Calculated properties

Formula  Symmetry  Case  Method  Remark  Result  experiment
InSb (indium(III) antimonide)  #63  under an applied pressure of 4 GPa  BEEF-vdW  -  optical reflectivity at a wavelength of 589 nm 75.46 %; refractive index at 589 nm 3.188; extinction coefficient at 589 nm 5.867; refractive index at 193 nm 0.588; extinction coefficient at 193 nm 2.207  InSb (zincblende, F-43m) at ambient pressure: refractive index = 4.2 (at 7000 nm, near band-gap wavelength)
orthorhombic AIS  -  -  HSE06  doubtful: the k-mesh, or the interpolation on it, may be too coarse  optical reflectivity at a wavelength of 589 nm 21.42 %; refractive index at 589 nm 2.684; extinction coefficient at 589 nm 0.302  AgInS2 (chalcopyrite, I-42d): refractive index = 2.5